First-principles data

crystal, space group, method, result
In4Te7Cl2, P2/m, r2SCAN+rVV10, calculated density 5.34 g/cm³; cohesive energy (E_coh) 2.93 eV/atom
MgAgAlSb2, P3m1, r2SCAN, magnetic moment 0.0 Bohr magnetons per atom
Mn4Se3S, P-43m, "r2SCAN+rVV10, averaged at 300 K", mean hole effective mass m_h* 4.95 m₀
LiBaInAs2, I-4m2, r2SCAN, optical dielectric constant calculated with r2SCAN 11.21